Calculations on CaFeV(P2O7)2 in P1, no. 1 with HSE06 yield a calculated least direct gap of 2.37 eV.
With HSE06, we obtain for LiNiAmF6 in P-31c, no. 163 a calculated least direct gap of 3.66 eV.
Calculations on Cs3K3Te4Se2 in P-62m, no. 189 with r²SCAN+rVV10 yield a calculated least direct gap of 1.03 eV and a calculated band gap with spin-orbit coupling of 0.39 eV.
Calculations on CsMgVCl6 in C2, no. 5 with HSE06 yield a calculated least direct gap of 3.01 eV.
Calculations on W(PO4)2 in P-3m1, no. 164 with HSE06 yield a calculated least direct gap of 3.11 eV, a calculated band gap with spin-orbit coupling of 3.02 eV and a calculated least direct gap with spin-orbit coupling of 3.02 eV.
Calculations on Cs2As2O5 in P1, no. 1 with HSE06 yield a calculated least direct gap of 5.43 eV and a calculated band gap with spin-orbit coupling of 5.28 eV.
With HSE06, we obtain for PoS in P1 a calculated least direct gap of 1.38 eV, a calculated band gap with spin-orbit coupling of 0.63 eV and a calculated least direct gap with spin-orbit coupling of 1.00 eV.
With HSE06, we obtain for NaCaFeAmO6 in F-43m, no. 216 a calculated least direct gap of 1.87 eV.
Calculations on Pb3Bi2Po2S4 in R-3m, no. 166 with HSE06 yield a calculated least direct gap of 0.66 eV and a calculated band gap with spin-orbit coupling of 0.00 eV.
With HSE06, we obtain for C17H16N2O3 in P-1, no. 2 a calculated least direct gap of 1.99 eV and a calculated band gap with spin-orbit coupling of 1.99 eV.
Calculations on K2LiReO4 in I-4, no. 82 with HSE06 yield a calculated least direct gap of 3.06 eV, a calculated band gap with spin-orbit coupling of 2.86 eV and a calculated least direct gap with spin-orbit coupling of 2.94 eV.
Calculations on CaTeO4 in P2/c with HSE06 yield a calculated least direct gap of 3.83 eV, a calculated band gap with spin-orbit coupling of 3.84 eV and a calculated least direct gap with spin-orbit coupling of 3.84 eV.
With HSE06, we obtain for AlAsSe3 in C2/m, no. 12 a calculated least direct gap of 1.51 eV and a calculated band gap with spin-orbit coupling of 1.51 eV.
Calculations on C6H10N8O12Sr in C2/c, no. 15 with HSE06 yield a calculated least direct gap of 3.02 eV and a calculated band gap with spin-orbit coupling of 2.98 eV.
With HSE06, we obtain for Ag3PtCl6F2 in C2/m a calculated least direct gap of 0.12 eV.
With HSE06, we obtain for Na2CaF4 in I4_1/amd, no. 141 a calculated least direct gap of 8.89 eV and a calculated band gap with spin-orbit coupling of 8.88 eV.
Calculations on RbNa2SbCl6 in R3 with HSE06 yield a calculated least direct gap of 4.55 eV, a calculated band gap with spin-orbit coupling of 4.29 eV and a calculated least direct gap with spin-orbit coupling of 4.34 eV.
With HSE06, we obtain for NaLiS in Pnma, no. 62 a calculated least direct gap of 4.35 eV and a calculated band gap with spin-orbit coupling of 4.34 eV.
Calculations on La3NbO4S3 in Pna2_1, no. 33 with r²SCAN yield a calculated least direct gap of 2.82 eV.
With HSE06, we obtain for K2As in R-3m, no. 166 a calculated least direct gap of 0.67 eV and a calculated band gap with spin-orbit coupling of 0.46 eV.
Calculations on BaSrMgSbP in Cmc2_1, no. 36 with GW (G0W0 from r²SCAN) yield a calculated least direct gap of 1.73 eV, a quasiparticle weight at valence top of 0.76, a quasiparticle weight at conduction bottom of 0.78, a calculated band gap with spin-orbit coupling of 1.51 eV and a calculated least direct gap with spin-orbit coupling of 1.65 eV.
Calculations on Mn2PdO6 in P-31m with HSE06 yield a calculated least direct gap of 3.41 eV.
With HSE06, we obtain for LuVO3 perovskite a calculated least direct gap of 2.47 eV.
With HSE06, we obtain for Ra2YO3Cl in P4/nmm a calculated least direct gap of 4.88 eV, a calculated band gap with spin-orbit coupling of 4.82 eV and a calculated least direct gap with spin-orbit coupling of 4.84 eV.